PBEsol run on NbGaO₄ (010) surface (P2/c), 16.7-Å-thick slab finished: γ_surf = 1.17 J/m^2
HSE06 run on CaPt4Ga6 (P-6m2), Ag substituting for Pt (10-fold site), 1 in 12 finished: density of states within about 0.4 eV of the Fermi energy = 0.297 states/eV per atom
r2SCAN run on TaHf₃S₂Se₆ (P2/m), neutral point defect V_Hf (next to 4 S and 2 Se), 36 atoms per supercell (remark: doubtful: the cell, or its vacuum, may be too small for this result) finished: density of states within about 0.4 eV of the Fermi energy = 0.179 states/eV per atom
PBEsol run on ReLi₂Br₆ (P3̄1m), ultrathin sheet, thickness 1 layer (remark: not the ground state) finished: maximum local spin moment = 2.544 μ_B
HISS run on AgNiPt₂ (112̄0) surface (R3̄m), 4.1-Å-thick slab (remark: doubtful: the run may have ended in a false, metastable or unconverged electronic or spin state) finished: work function Φ = 4.59 eV
LDA run on CaRu₂BSn₂ (P4/mmm) finished: atomic volume = 17.6 Å³ per atom
HISS run on InCu₅ (101̄0) surface (P6̄2m), 4.0-Å-thick slab finished: calculated Eg = 0.00 eV
r2SCAN run on Ga₂In₃As₃Sb₂ (100) surface (Imm2), 4.3-Å-thick slab finished: average nearest-neighbour interatomic distance = 2.549 Å, slab thickness d between the centres of the outermost atoms = 3.493 Å, closest atom–atom distance = 2.390 Å
r2SCAN run on CsCl-type FeSi, point defect Bi_Si, substituted fraction x = 1/16 finished: energy of substitution = 6.54 eV
OFR2 run on D019 YMg₃, neutral point defect Hᵢ, 24-atom host supercell, Y-rich regime (remark: doubtful: it includes the strain energy of another functional's geometry) finished: formation energy E_f = -0.50 eV
PBEsol run on Al₂GaCa₂ (C2/m) finished: lowest zone-center optical phonon frequency (negative if imaginary) = 90.57 1/cm
r2SCAN+rVV10 run on Sn₂HfS₄Se₂ (C2/m), ultrathin sheet, thickness 1 layer finished: average electron effective mass = 0.62 m0